Calculated properties

compound, symmetry, theory, result
rhombohedral calcium zirconium antimonide CaZrSb2, R3m, r2SCAN+rVV10, partial DOS of Ca 3d states at EF per eV and Ca atom 0.15; partial DOS of Zr 4d states at EF per eV and Zr atom 0.49; partial DOS of Sb 5s states at EF per eV and Sb atom 0.003; partial DOS of Sb 5p states at EF per eV and Sb atom 0.17
Hf3ZrAl2, Fmm2, r2SCAN, partial DOS of Hf 5d states at EF per eV and Hf atom 0.98; partial DOS of Zr 4d states at EF per eV and Zr atom 0.95; partial DOS of Al 3p states at EF per eV and Al atom 0.46
orthorhombic ordered Ba0.5Sr0.5Sn, Cmcm, r2SCAN, partial DOS of Ba 5d states at EF per eV and Ba atom 0.33; partial DOS of Sr 4d states at EF per eV and Sr atom 0.39; partial DOS of Sn 5s states at EF per eV and Sn atom 0.021; partial DOS of Sn 5p states at EF per eV and Sn atom 0.24
hexagonal LaCo3Zn2 intermetallic, P6/mmm, r2SCAN, partial DOS of La 5d states at EF per eV and La atom 0.53; partial DOS of La 4f states at EF per eV and La atom 0.079; partial DOS of Co 3d states at EF per eV and Co atom 0.36; partial DOS of Zn 3d states at EF per eV and Zn atom 0.008
tetragonal RhPtGa4 intermetallic, I41/amd, r2SCAN, partial DOS of Rh 4d states at EF per eV and Rh atom 0.48; partial DOS of Pt 5d states at EF per eV and Pt atom 0.23; partial DOS of Ga 4s states at EF per eV and Ga atom 0.052; partial DOS of Ga 4p states at EF per eV and Ga atom 0.33
hexagonal titanium zinc antimonide Ti5ZnSb3, P63/mcm, r2SCAN, partial DOS of Ti 3d states at EF per eV and Ti atom 0.72; partial DOS of Zn 3d states at EF per eV and Zn atom 0.015; partial DOS of Sb 5s states at EF per eV and Sb atom 0.006; partial DOS of Sb 5p states at EF per eV and Sb atom 0.056
tetragonal zirconium niobium germanide ZrNbGe, P4/nmm, r2SCAN, partial DOS of Zr 4d states at EF per eV and Zr atom 0.57; partial DOS of Nb 4d states at EF per eV and Nb atom 0.55; partial DOS of Ge 4s states at EF per eV and Ge atom 0.005; partial DOS of Ge 4p states at EF per eV and Ge atom 0.071
hexagonal lanthanum magnesium silicide La2Mg6Si3, P-62m, r2SCAN, partial DOS of La 5d states at EF per eV and La atom 0.25; partial DOS of La 4f states at EF per eV and La atom 0.030; partial DOS of Si 3p states at EF per eV and Si atom 0.066
tetragonal Y2PtIn8 intermetallic, P4/mmm, r2SCAN, partial DOS of Y 4d states at EF per eV and Y atom 0.48; partial DOS of Pt 5d states at EF per eV and Pt atom 0.20; partial DOS of In 5s states at EF per eV and In atom 0.094; partial DOS of In 5p states at EF per eV and In atom 0.24
orthorhombic terbium ruthenium boride TbRuB2, Pnma, r2SCAN, partial DOS of Tb 5d states at EF per eV and Tb atom 0.43; partial DOS of Ru 4d states at EF per eV and Ru atom 1.33; partial DOS of B 2p states at EF per eV and B atom 0.33
monoclinic calcium aluminum silicide Ca2AlSi, P21/m, r2SCAN, partial DOS of Ca 3d states at EF per eV and Ca atom 0.34; partial DOS of Al 3p states at EF per eV and Al atom 0.54; partial DOS of Si 3p states at EF per eV and Si atom 0.29
tetragonal Sr2AgAu3Zn4 intermetallic, P-4m2, r2SCAN, partial DOS of Sr 4d states at EF per eV and Sr atom 0.57; partial DOS of Ag 4d states at EF per eV and Ag atom 0.036; partial DOS of Au 5d states at EF per eV and Au atom 0.056; partial DOS of Zn 3d states at EF per eV and Zn atom 0.005